According to TASK, Sr2ScPO6 (space group I4/mmm, #139) (on the lattice of Sr2ScSbO6) has a calculated energy gap of 4.03 eV.